DFT results

galena (PbS) (Fm-3m) by DFT-PBEsol → density ρ 7.759 g/cm^3, nearest-neighbor distance averaged over all atoms 2.947 angstrom, a 5.895 angstrom, average nearest-neighbor distance at the 6-coordinate S site 2.947 angstrom; vs lab value: density 7.596 g/cm³ (galena, calculated from lattice constants, X-ray cell), a = 5.935 Å (rock salt, 300 K)
ruthenium germanide (RuGe) (Pm-3m), -2.4% uniaxial strain along [001] by DFT-PBEsol → density ρ 10.83 g/cm^3, nearest-neighbor distance averaged over all atoms 2.587 angstrom, d_min(Ge–first shell) 2.587 angstrom, maximum first-shell bond length around germanium 2.587 angstrom, average transverse strain 0.586 %
HfN (F-43m), -1.2% biaxial strain in the (001) plane by DFT-PBEsol → density ρ 11.22 g/cm^3, nearest-neighbor distance averaged over all atoms 2.099 angstrom, d_min(Hf–first shell) 2.099 angstrom, maximum first-shell bond length around hafnium 2.099 angstrom, out-of-plane strain normal to (001) 1.226 %; vs lab value: unstrained HfN (NaCl type, Fm-3m): density 13.8 g/cm³ (X-ray density)
AgLiH2O2 (Pm) by DFT-PBEsol → density ρ 4.052 g/cm^3, nearest-neighbor distance averaged over all atoms 1.361 angstrom, a 3.537 angstrom, b-axis lattice constant 3.263 angstrom, c-axis lattice parameter 5.316 angstrom, conventional-cell β 96.14 degrees
ZrS2 (P63mc) by PBE+D3(BJ) → density ρ 3.886 g/cm^3, nearest-neighbor distance averaged over all atoms 2.557 angstrom, a 3.638 angstrom, c-axis lattice parameter 11.58 angstrom, average nearest-neighbor distance at the 6-coordinate Zr site 2.557 angstrom; vs lab value: ZrS2 (hexagonal, P-3m1): density 3.87 g/cm³
tantalum tungsten oxide (TaWO4) (Cmmm) by DFT-PBE → density ρ 10.17 g/cm^3, nearest-neighbor distance averaged over all atoms 2.009 angstrom, a 7.064 angstrom, b-axis lattice constant 7.111 angstrom, c-axis lattice parameter 2.788 angstrom, average nearest-neighbor distance at the 6-coordinate W site 2.042 angstrom
Na2TeO (P-6m2), at 5 GPa by DFT-PBE → density ρ 4.231 g/cm^3, nearest-neighbor distance averaged over all atoms 2.433 angstrom, average nearest-neighbor distance at the 7-coordinate Te site 3.156 angstrom
LaIr3GeSi (P6_3/mmc) by DFT-PBEsol → density ρ 13.31 g/cm^3, nearest-neighbor distance averaged over all atoms 2.602 angstrom, a 5.599 angstrom, c-axis lattice parameter 7.502 angstrom
CuGe2TiO5 (P3m1) by rev-vdW-DF2 → density ρ 4.483 g/cm^3, nearest-neighbor distance averaged over all atoms 1.963 angstrom, a 3.057 angstrom, c-axis lattice parameter 15.41 angstrom, average nearest-neighbor distance at the 6-coordinate Ti site 1.999 angstrom
P4Te3 (R-3m) by PBE+D3(BJ) → density ρ 5.619 g/cm^3, nearest-neighbor distance averaged over all atoms 2.649 angstrom, a 3.801 angstrom, c-axis lattice parameter 35.91 angstrom, mean first-shell distance ⟨R⟩ for the P site 2.661 angstrom
vacancy-ordered double perovskite potassium hexabromostannate (Fm-3m), -0.8% biaxial strain in the (001) plane by DFT-r2SCAN → density ρ 3.762 g/cm^3, nearest-neighbor distance averaged over all atoms 2.862 angstrom, d_min(Br–first shell) 2.611 angstrom, maximum first-shell bond length around bromine 2.621 angstrom, out-of-plane strain normal to (001) 0.873 %; vs lab value: unstrained K2SnBr6 (phase not stated): density 3.783 g/cm³
KMgH3 (Pm-3m), +0.75% biaxial strain in the (001) plane by DFT-PBEsol → density ρ 1.744 g/cm^3, nearest-neighbor distance averaged over all atoms 2.153 angstrom, d_min(H–first shell) 1.977 angstrom, maximum first-shell bond length around hydrogen 2.000 angstrom, out-of-plane strain normal to (001) -0.379 %
GaSc2N3 (P3m1) by DFT-PBEsol → density ρ 4.229 g/cm^3, nearest-neighbor distance averaged over all atoms 2.022 angstrom, a 3.408 angstrom, c-axis lattice parameter 15.74 angstrom, average nearest-neighbor distance at the 4-coordinate Sc site 2.068 angstrom
bismuth ruthenium cobalt oxide (Bi2RuCoO6) (P4/mmm) by DFT-PBEsol → density ρ 9.625 g/cm^3, nearest-neighbor distance averaged over all atoms 2.075 angstrom, a 5.592 angstrom, c-axis lattice parameter 3.719 angstrom, average nearest-neighbor distance at the 6-coordinate Co site 1.934 angstrom
SnTeSe (Cm) by DFT-PBEsol → density ρ 6.237 g/cm^3, nearest-neighbor distance averaged over all atoms 2.801 angstrom, a 13.25 angstrom, b-axis lattice constant 7.881 angstrom, c-axis lattice parameter 7.901 angstrom, conventional-cell β 122.9 degrees
HgCr2S4 (Fd-3m), -3% uniaxial strain along [001] by DFT-PBEsol → density ρ 5.511 g/cm^3, nearest-neighbor distance averaged over all atoms 2.385 angstrom, d_min(Cr–first shell) 2.367 angstrom, maximum first-shell bond length around chromium 2.386 angstrom, average transverse strain 1.176 %; vs lab value: unstrained HgCr2S4 (spinel, Fd-3m): density 5.32 g/cm³